formula & space group & system & theory & remark & electron effective mass [mₑ] \\
\hline
Rb2Li2ZrTe4 & C222 & - & TASK & doubtful & 1.55 \\
tetragonal GeMgO$_4$Sn$_2$ & No. 107 & - & MVS & - & 0.73 \\
K2Cd2SnTe4 & C2/m & - & r²SCAN & doubtful & 0.31 \\
monoclinic CrRbSTe & No. 8 & - & r²SCAN & doubtful & 0.46 \\
tetragonal As$_2$LaO$_8$Sb & No. 82 & - & mBJ & - & 0.87 \\
cubic BaInIrTi & No. 216 & - & r²SCAN & doubtful: the gap is so narrow that the bands may be inverted & 0.96 \\
ZnGa2SeS3 & Cm & - & r²SCAN & - & 0.21 \\
trigonal Br$_6$CdRbY & No. 149 & - & r²SCAN+D3(BJ)-ATM & - & 0.63 \\
trigonal BeCd$_3$Mg$_2$Te$_6$ & No. 156 & - & PBEsol & - & 0.11 \\
tetragonal ordered Sr$_{0.75}$Ca$_{0.25}$Cl$_2$ & No. 139 & - & HSE12s & doubtful & 0.44 \\
rhombohedral Br$_6$CdPbTl$_2$ & No. 146 & - & GLLB-SC & - & 0.43 \\
β-N$_4$Sn$_3$ & - & - & LDA & - & 0.14 \\
tetragonal CaS$_2$ & No. 140 & - & PBEsol & - & 0.56 \\
tetragonal KLiS & No. 129 & keeping the RbLiS lattice & GLLB-SC & - & 0.41 \\
Na2PdF3Br & Amm2 & - & r²SCAN & - & 0.85 \\
rhombohedral ordered ZnIn$_{1.5}$Ga$_{0.5}$O$_4$ & No. 166 & - & EV93 & - & 0.23 \\
trigonal AlB$_2$P$_2$Sb & No. 156 & - & r²SCAN & - & 0.36 \\
hexagonal PRbZn & No. 187 & - & TASK & - & 0.65 \\
monoclinic ordered CsCuTe$_{0.25}$Se$_{0.75}$ & No. 8 & - & PBEsol & - & 0.33 \\
orthorhombic Cd$_2$MgSSe$_2$ & No. 71 & - & HSE06 & doubtful & 0.23 \\
rhombohedral ordered CaHg$_{0.5}$Zn$_{0.5}$Te$_2$ & No. 160 & - & LDA & - & 0.09 \\
BaSrTa4O12 & P2/m & - & r²SCAN+rVV10 & - & 1.00 \\
trigonal CaMg$_2$O$_8$P$_2$ & No. 147 & - & PBEsol & - & 0.50 \\
Sb4SSeTe4 & Cm & - & mTASK & - & 0.18 \\